gaseous TeCl3, name: tellurium trichloride by ωB97X-D3(BJ) → Hirshfeld charge on the Te atom 0.51 e, least positive Hirshfeld charge on one Cl atom -0.22 e, most positive Hirshfeld charge on one Cl atom -0.08 e, Hirshfeld spin population on the Te atom 0.62, lowest Hirshfeld spin population on one Cl atom 0.06, highest Hirshfeld spin population on one Cl atom 0.16